Simulation summary

1. CsNaNbCl6 (space group #163): r2SCAN+rVV10 m_n* parallel to the (001) plane 4.8 m_e, effective electron mass in the c direction 14 m_e